Simulation summary

Compound, Symmetry, Theory, Computed E_g (direct) [eV]
ordered Hf₀.₅Zr₀.₅O₂, C2/m, PBEsol, 3.571
CsSrBr3, Pnma, PBE0@PBE, 6.436
MgZn3S2Se2, Pm, RPBE, 1.690
ordered PbTe₀.₇₅Se₀.₂₅, Pm3̄m, PBE, 0.170